Computed values

the reaction cyclo[C(CHCH3)CHCH(O)CHCH]* → cyclo[C(CCH3)CHCH(O)CHCH]* + H* on Ru(10-11) / rev-vdW-DF2 (remark: not checked against measurements) / reaction energy (each species adsorbed separately): -0.23 eV